Computed values

TaN(100)/1L TiS3 junction
functional: r²SCAN+rVV10 with HSE06 band edges
remark: the sheet didn't stay whole; this method failed a lab check: a barrier's change between two contacts, against spectra
Schottky barrier Φ_n: 0.007 eV
Schottky barrier Φ_p: 1.108 eV

RuAs2(010) [Pnnm] contacted by PdTe2(0001) [P-3m1]
functional: r²SCAN+rVV10 with HSE06 band edges
remark: this method failed a lab check: a barrier's change between two metals on one substrate
Schottky barrier Φ_n: 0.04 eV
Schottky barrier Φ_p: 0.95 eV

Hf5Ge3 contact to diamond(111)
functional: r²SCAN with HSE06 band edges
remark: this method failed its lab check
Schottky barrier Φ_n: 3.98 eV
Schottky barrier Φ_p: 1.32 eV

RbIO3(11-20) [R3m] contacted by SrGa4(112) [I4/mmm]
functional: r²SCAN+rVV10 with HSE06 band edges
remark: this method failed a lab check: a barrier's change between two metals on one substrate
Schottky barrier Φ_n: 0.62 eV
Schottky barrier Φ_p: 2.97 eV